Crystal & Case & Method & Remark & Number of contacts per unit area between film O and electrode Mo atoms [per nm²] & Smallest interatomic separation between film-side O and electrode-side Mo [Å] & Mean interfacial bond length between film O and electrode Mo [Å] & Number of contacts per unit area between film Y and electrode Mo atoms [per nm²] & Smallest interatomic separation between film-side Y and electrode-side Mo [Å] & Mean interfacial bond length between film Y and electrode Mo [Å] \\
\hline
a shorted capacitor of polar (Pca21) Hf0.5Zr0.5O2 (001) between Mo(110) electrodes & 8 cation planes thick, ordered alloy, bcc Mo strained to fit the film, abrupt single-domain model, polarization counted from cubic fluorite, with Y in place of all the outermost cations and 1/2 O removed for each outermost cation at its top interface, polarized toward the top interface, at the interface that the polarization points toward & r²SCAN+rVV10 & not checked against measurements; the film reconstructed here & 11.4 & 2.14 & 2.20 & 31.6 & 2.93 & 3.48 \\